First-principles data

## α-cristobalite SiO2(101) with 4.9 Si-CH3 per nm², recoil ejection of CH3 from the surface, COM kick to CH3 along the outward normal, E_recoil = 4.817 eV, 1 C-Si bond to slab, group's C at depth 0.70 Å from topmost atom, A_cell = 1.63 nm², T = 0 K, one run
r²SCAN molecular dynamics results
peak restoring force F_max on CH3: 3.50 eV/Å
outward z-displacement of CH3 at the point of maximum force: 0.520 Å
polar angle of the CH3 flight direction upon escape from the surface: 35 deg
lateral kinetic energy of CH3 as it clears the surface: 0.08 eV
kinetic part of the CH3 rovibrational energy at escape: 0.01 eV
E_k(slab) when the CH3 gets clear of the surface: 0.13 eV